Calculated properties

InAl₂NSb₂ (space group Cm) | hybrid DFT (HSE06) | heat of formation: -0.27 eV/atom
Mg5VO6 (space group C2/m) | hybrid DFT (HSE06) | heat of formation: -2.74 eV/atom
Y2RuZn2 (space group I4/mmm) | hybrid DFT (HSE06) (remark: doubtful: it includes the strain energy of another functional's geometry) | heat of formation: -0.38 eV/atom
RbScCdF6 (space group P312) | DFT (LDA) | heat of formation: -3.25 eV/atom
Y₂CuGe (space group Amm2) | hybrid DFT (HSE06) | heat of formation: -0.68 eV/atom
In₂PtAg (space group P4/mmm) | hybrid DFT (HSE06) (remark: doubtful: it includes the strain energy of another functional's geometry) | heat of formation: -0.27 eV/atom
Hf2TiVN2 (space group Pm) | DFT (PBEsol) | heat of formation: -1.24 eV/atom
LiAlSe2 (space group P-3m1) | DFT (r2SCAN) | heat of formation: -1.19 eV/atom